compound  space group  system  theory  remark  result  expt.
triclinic CuZn2As2O8 (001) surface  P-1, no. 2  6.3 Å thin film  PBE+D3(BJ)  -  electron affinity 5.7 eV  -
nickel (Ni)  -  (001) facet, 5.2 Å thin film  DFT-PBEsol  -  work function 5.0 eV  work function 5.22 eV ((001) face)
orthorhombic CdZnO2 (100) surface  Pmn2_1, no. 31  5.1 Å thin film  DFT-PBEsol  -  electron affinity 4.8 eV  -
rhombohedral InGaO3  R32, no. 155  N_O (next to 2 Ga and 2 In), 8.33% N doping  revPBE  -  net spin moment of the cell 1 μB; largest spin moment on one atom 0.702 μB  -
wurtzite AlN  P63mc  (10-10) surface, 13.5 Å film  TPSS  -  electron affinity 2.8 eV  AlN (P63mc): electron affinity 1.9 eV
HfZr5N8  R-3m  -  DFT-PBEsol  -  density 6.648 g/cm³; mean distance to the nearest neighbour 2.120 Å; lattice constant a 6.421 Å; lattice constant c 15.67 Å; mean distance from Hf to its 4 nearest neighbours 2.183 Å; mean distance from Zr to its 4 nearest neighbours 2.156 Å  -
cubic GaAl3N4  P-43m, no. 215  Si_Al, site fraction 1/12  DFT-PBEsol  doubtful: the moment doesn't fit the electron count, so bands are partly filled on this k-mesh  net spin moment of the cell 0.703 μB; largest spin moment on one atom 0.018 μB  -
monoclinic In6AlGaN8  Cm, no. 8  -  DFT (LDA)  -  volume 14 Å³/atom  -
tetragonal YFe2Si2 (100) surface  I4/mmm, no. 139  7.8 Å thin film  DFT-PBEsol  doubtful  mean distance to the nearest neighbour 2.384 Å; distance between the film's outermost nuclei 6.041 Å; shortest distance between two atoms 2.220 Å  -
In10AlGaTe12  -  sheet  rSCAN  doubtful: it includes the strain energy of another functional's geometry  energy of mixing from In5GaTe6 and In5AlTe6 as such sheets -0.204 meV/atom  -
GaAl5As6  Pmm2  -  HSE06+D3(BJ)-ATM  -  calculated widest gap near the Fermi level 2.082 eV; calculated gap between filled and empty levels 2.082 eV  -
monoclinic Cu6Zn (100) surface  C2/m, no. 12  10.3 Å thin film  PET-OMat-S (machine-learned potential)  -  surface energy 1.6 J/m2  -
tetragonal AuPS4 (100) surface  I-4, no. 82  9.8 Å thin film  DFT-PBE  -  electron affinity 5.2 eV  -
monoclinic sodium ferrite (NaFeO2)  C2/m, no. 12  Zn_Na, site fraction 1/8  DFT-r2SCAN  doubtful: it includes the strain energy of another functional's geometry  substitution energy 1.5 eV  -
TiVO4  Pc  -  HSEsol  -  largest spin moment on one atom 0.784 μB  -
Cs3RbIrCuC4  P3m1  -  DFT-PBEsol  -  volume 27 Å³/atom  -
rhombohedral CaMgSiCO6  R3, no. 146  -  DFT (LDA)  doubtful  hole mass (harmonic mean over directions) 9.105 m_e  -
monoclinic H4MgCdO4  C2/m, no. 12  -  PBEsol+D3(BJ)  -  volume 8 Å³/atom  -
tetragonal SrPbHfTiO6  I-4, no. 82  -  DFT-r2SCAN  doubtful: the cell and its end members may not have kept one structure  energy of mixing from Sr2HfTiO6 and Pb2HfTiO6 in the I4/m structure -0.592 meV/atom  -
In2ScAlO6  R3  -  DFT-PBEsol  -  density 5.825 g/cm³; mean distance to the nearest neighbour 1.989 Å; lattice constant a 5.295 Å; lattice constant c 14.01 Å; mean distance from In to its 6 nearest neighbours 2.189 Å  -
cubic cadmium difluoride (111) surface  -  9.3 Å thin film  DFT-r2SCAN  -  electron affinity 4.7 eV  CdF2 (fluorite, Fm-3m): electron affinity 4 eV (single crystal, photoemission yield)
Zn10S6Te3Se  P1  -  DFT-r2SCAN  doubtful: it includes the strain energy of another functional's geometry  energy of formation -0.8 eV/atom  -
rosiaite-type strontium metaantimonate (11-20) surface  -  5.4 Å thin film  DFT-PBE  -  ionization energy 6.6 eV  -
CaHfSi2  Amm2  (010) surface, 10.0 Å film  MACE-MPA-0 (machine-learned potential)  -  surface energy 1.4 J/m2  -